Simulation summary

At the r2SCAN+rVV10 level, Cs3Al2As3 (P21/m, No. 11) shows a closest Al–As contact distance of 2.45 angstrom and a closest Cs–As contact distance of 3.50 angstrom.
According to r2SCAN+rVV10, C12H10AgN5O3 (P-1, No. 2) has a [110] hole mass of 5.2 mₑ.
According to DFT (r2SCAN), TiRhGa2 (Cmcm, No. 63) has an ε_2^inter(0.5 eV) of 30, an ε_2^inter(0.75 eV) of 31, an ε_2^inter(1 eV) of 43, an ε_2^inter(1.25 eV) of 35, an ε_2^inter(1.5 eV) of 22 and an ε_2^inter(2 eV) of 19.
At the r2SCAN shifted to the HSE06 gap level, dellaite (Ca6Si3O11(OH)2) shows a RI at 589 nm (vibration direction 20° from b) of 1.67, a 589 nm refractive index for polarization 40° off the c-axis of 1.68 and a RI at 589 nm (vibration direction 48° from a) of 1.68.